Cr8Rh (I4/mmm) was studied in r²SCAN, where its maximum local spin magnetic moment μ_spin within a sphere equals 2.61 Bohr magnetons and its energy difference E_non-AM − EAM between the most stable non-altermagnetic and altermagnetic orders equals -408 meV per magnetic atom.
Within r²SCAN, MnLa4OS6 (P6_3mc, #186) is found to have a maximum local spin magnetic moment μ_spin within a sphere of 4.25 Bohr magnetons, a splitting between spin-up and spin-down bands averaged over the top 1 eV of filled states of 0.011 eV, an average spin splitting in the lowest 1 eV of unoccupied states of 0.003 eV and an energy difference E_non-AM − EAM between the most stable non-altermagnetic and altermagnetic orders of 0.1 meV per magnetic atom.